First-principles data

## BaAu₂Zn₂ (I4/mmm)
DFT (r2SCAN) results
atomic volume: 22.9 Å3/atom

## HfSnS2Te2 (P3m1), +3% uniaxial strain along [11-20], other dimensions held
rVV10 results
remark: without LO-TO splitting
highest Γ-point phonon frequency: 267 1/cm